Computed values

1. BN [F-43m], vacancy of B next to a vacancy of N, in its lowest form at each charge: DD-r2SCAN (remark: not checked against measurements) lowest principal value of the elastic dipole (positive if it expands the crystal) (charge 0) -2.6 eV, middle principal value of the elastic dipole (positive if it expands the crystal) (charge 0) 15.7 eV, highest principal value of the elastic dipole (positive if it expands the crystal) (charge 0) 15.7 eV
2. a free-standing (110) film of 6 cation layers cut from tetragonal (P42/nmc) ZrO2, indexed on a 3.6 × 3.6 × 5.2 Å cell, with 1 × (O replaced by 2 Cl) on each face per 26 Å² cell: r2SCAN+rVV10 (remark: not checked against measurements; it may have no barrier to the lower form; only metastable) spacing between cation layers 1 and 2 (counted from the face with the higher vacuum level) 2.423 Å, spacing between cation layers 2 and 3 (counted from the face with the higher vacuum level) 2.610 Å, spacing between cation layers 3 and 4 (counted from the face with the higher vacuum level) 2.528 Å, spacing between cation layers 4 and 5 (counted from the face with the higher vacuum level) 2.602 Å, spacing between cation layers 5 and 6 (counted from the face with the higher vacuum level) 2.433 Å
3. Ta4N5 [I4/m, no. 87], r2SCAN-optimized geometry: LAK ballistic conductance per area (across the (001) plane) 0.744 ×10¹⁵ S/m², ballistic conductance per area (across the (100) plane) 0.237 ×10¹⁵ S/m², ballistic conductance per area (across the (110) plane) 0.246 ×10¹⁵ S/m², ballistic conductance per area (across the (101) plane) 0.675 ×10¹⁵ S/m², ballistic conductance per area (across the (111) plane) 0.624 ×10¹⁵ S/m²
4. H-terminated Si(001)-(2×1) apart from the reaction site, with one subsurface C atom directly below the reaction site, reaction SiH2Cl2(g) → SiH2Cl* + Cl* (dissociative adsorption) at the two atoms of one dimer (bare Si and bare Si), 2.36 nm² surface cell: transition-state theory on r2SCAN+rVV10 (remark: this method missed its lab check on barriers) log10 of the rate of crossing the barrier in s⁻¹ (from the gas at 1 Torr, per free site, 400 °C) 3.4, log10 of the rate of crossing the barrier in s⁻¹ (from the gas at 1 Torr, per free site, 600 °C) 2.9, log10 of the rate of crossing the barrier in s⁻¹ (from the gas at 1 Torr, per free site, 800 °C) 2.7, log10 of the rate of crossing the barrier in s⁻¹ (from the gas at 1 Torr, per free site, 1000 °C) 2.6, log10 of the rate constant of crossing the barrier in s⁻¹ (from the adsorbed state, 400 °C) 11.5, log10 of the rate constant of crossing the barrier in s⁻¹ (from the adsorbed state, 600 °C) 11.6
5. individual Ir atom on free-standing graphene with a pore-6 defect (six atoms of one ring removed), its 6 edge atoms each decorated with a single H: r2SCAN+rVV10 (remark: this method missed its lab check; a lower state that displaces an atom of the sheet isn't counted) binding energy (at its deepest site, against the free atom, positive if bound) 2.04 eV, energy relative to bulk Ir (at its deepest site) 5.55 eV, energy relative to an adatom on the pristine sheet (at its deepest site) -0.85 eV
6. crystalline silicon (Fd-3m) with 9.2×10²⁰ cm⁻³ of gallium impurities occupying 1.85% of the lattice sites, neutral dopants in a periodic supercell, undoped r2SCAN lattice parameters: r2SCAN mean linear lattice strain if the cell were freed 0.086 %, linear lattice strain per dopant density 0.94 Å³
7. zinc blende SiGe, nitrogen replacing silicon, an ordered alloy, charge 0, spin 1/2, about Td symmetry, nucleus: Ge with 1 N at 2.13 Å and 3 Si at 2.44 Å, with the most spin, mean of 4 alike: DD-PBE0 on HSE06 geometries net spin on the atom (in its Voronoi cell) 0.089 electrons
8. monoclinic HfO2 [P21/c], interstitial Hf, charge 0, atom: O with 4 Hf at 2.10 to 2.19 Å, 2.1 Å from the defect: r2SCAN ΔSCF (remark: such values missed their lab check) core-level O 1s binding-energy shift (relative to the same site in the perfect crystal) 0.42 eV, core-level O 1s binding-energy shift (relative to the mean over O's sites in the perfect crystal) 0.18 eV, initial-state part of the O 1s shift (relative to the same site in the perfect crystal) 0.56 eV, final-state (screening) part of the O 1s shift (relative to the same site in the perfect crystal) -0.14 eV
9. gaseous Ru(C4H6)(CO)2, name: (butadiene)dicarbonylruthenium: ωB97M-V//ωB97X-D3(BJ) C 2p share of the extra electron's orbital in the relaxed anion 40 %, Ru 4d share of the extra electron's orbital in the relaxed anion 34 %, Ru 5s share of the extra electron's orbital in the relaxed anion 9 %, O 2p share of the extra electron's orbital in the relaxed anion 7 %, share of the extra electron's orbital in the relaxed anion that lies outside the free atoms' occupied shells 6 %, root-mean-square radius of the extra electron's orbital in the relaxed anion 2.0 Å
10. Hf0.5Zr0.5O2 in the polar orthorhombic phase (space group Pca2_1, No. 29) with uncompensated V_O on 6.25% of O sites, zero external stress, one Hf16Zr16O60 SQS supercell, one domain, index 1 for the long axis and 3 for the polar axis, pointing along P relative to fluorite: r2SCAN+rVV10 (remark: not checked against measurements) piezoelectric constant d33 -6.2 pm/V, piezoelectric constant d31 -0.9 pm/V, piezoelectric constant d32 -1.9 pm/V, piezoelectric constant d15 -2.0 pm/V, piezoelectric constant d24 7.2 pm/V, piezoelectric constant d33,f of a clamped film (along c) -7.18 pm/V
11. gaseous AlH2(PH3), name: dihydrido(phosphine)aluminium: ωB97X-D3(BJ) Hirshfeld charge on the Al atom 0.10 e, Hirshfeld charge on each lone H on the central Al -0.17 e, Hirshfeld charge on the phosphine ligand 0.24 e, Hirshfeld spin population on the Al atom 0.75, Hirshfeld spin population on each lone H on the central Al 0.04, Hirshfeld spin population on the phosphine ligand 0.16
12. O-vacancy defect with NH added, near the a-Al2O3/a-InGaZnO4 heterointerface, 2.0 Å into the a-Al2O3 from interface 1: HISS (remark: one site in one model; a lower structure may be missing; includes a wider rearrangement of the stack; not checked against measurements) binding energy (positive if bound) relative to a free NH radical (charge +2 before and after) 2.77 eV, binding energy (positive if bound) relative to a free NH radical (Fermi level at the VBM of amorphous InGaZnO4) 4.57 eV, binding energy (positive if bound) relative to a free NH radical (Fermi level at mid-gap of amorphous InGaZnO4) 2.79 eV
13. amorphous MoO3 with 4.1 OH per nm² (a model of molybdenum's native oxide), acetic acid adsorbed, 1.46 nm² cell, gas at 10 Pa: transition-state theory on HSE06-D3(BJ)//r2SCAN+rVV10 (remark: not checked against measurements; one patch of a glass that a learned potential made) log10 of the equilibrium fractional coverage by the intact molecule, ignoring reactions (250 °C) -5.1
14. amorphous 5:1:6 indium-gallium-zinc oxide, In atom (with a share of the trapped electrons; neighbours O at 2.12, 2.13 and 2.28 Å; nearest metal Zn at 2.59 Å; 2.67 Å from the defect) at interstitial H (charge -1; as a hydroxyl; nearest metals In at 2.6 Å, Zn at 2.6 Å, In at 2.7 Å, Zn at 2.7 Å and In at 2.8 Å): r2SCAN (remark: not checked against measurements; a learned potential made the glass; the structure isn't a minimum in HSE06; it may ionize in a larger cell; metals trap two of the electrons, and in HSE06 such forms are almost never as stable as charge +1; without the cell's charged background, about 0.2 eV higher per unit of positive charge; with the core hole its sign may differ) initial-state In 1s binding-energy shift (relative to its element's mean in the defect-free film) 0.19 eV, initial-state In 1s binding-energy shift (relative to the same atom without the defect) 0.16 eV
15. anatase cell of 8 TiO2 units with yttrium replacing 2 of the titanium atoms and 2 Li in the interstices, energetically most favorable arrangement found, stress-free cell (P-1), referred to ideal anatase axes with a ≤ b, mechanically clamped single-domain response at 0 K: PBEsol (remark: the same calculation in r2SCAN+rVV10 missed its lab check; the anatase cell is partly reconstructed) lowest principal static permittivity 24.5, middle principal static permittivity 30.9, highest principal static permittivity 45.2
16. aqueous [Cu(C2H7NO)(H2O)4]²⁺, octahedral, doublet, ligand bound by 1 alcohol OH and 1 amine N, protonated at coordinated alcohol O; ligand, in any protonation state: ethanolamine: ωB97M-V/SMD//B3LYP-D4 with no outer waters HOMO energy -10.794 eV, LUMO energy (may be a diffuse state) -0.861 eV, continuum solvation energy -859.8 kJ/mol, dipole moment (about the center of mass) 4.48 D